Crystal; Symmetry; System; Theory; Remark; Result
AlPt3; R-3m, no. 166; -; HSE06 hybrid DFT; -; volume 15 Å³/atom
GeSe6Sn2; R-3, no. 148; -; SevenNet-l3i5 (machine-learned potential); doubtful: it includes the strain energy of another functional's geometry; formation energy -0.3 eV/atom
CGe; Pmm2; -; AM05; doubtful; density of states within about 0.2 eV of the Fermi level 0.090 states/eV per atom
Cu2Ir2Pd; R-3m, no. 166; -; r2SCAN meta-GGA; without LO-TO splitting; highest zone-center phonon frequency 245 cm-1
La2YScO6; P1; -; SG4; -; volume 15 Å³/atom
B2GaP2Sb; P3m1, no. 156; -; PET-OMat-S (machine-learned potential); -; "shear modulus (Hill average) 69.40 GPa; Young's modulus (Hill average) 168.8 GPa; elastic constant C11 186.9 GPa; elastic constant C12 50.26 GPa; elastic constant C13 46.15 GPa; elastic constant C33 238.0 GPa"
In2N5Sc2Y; R-3m, no. 166; -; DFT-LDA; -; calculated smallest direct gap 1.063 eV
Br2FLa; P63/mmc, no. 194; uniaxially strained by -1.5% along [11-20]; PET-MAD-S 1.6+D3(BJ) (machine-learned potential); -; "energy relative to the unstrained cell 1.521 meV/atom; uniaxial stress, positive in tension -1.190 GPa"
MgTiZn; P4/nmm, no. 129; using the MgHfZn cell parameters; r2SCAN meta-GGA; -; density of states within about 0.2 eV of the Fermi level 0.679 states/eV per atom
In2Nb5Ti; I4/mmm, no. 139; -; HSE06 hybrid DFT; -; calculated band gap 0.0 eV
CrZr7; Cmmm, no. 65; -; HSE06 hybrid DFT; -; calculated band gap 0.0 eV
β1-Cu3Al; Fm-3m; -; PET-OMAD-S (machine-learned potential); -; bulk modulus 133 GPa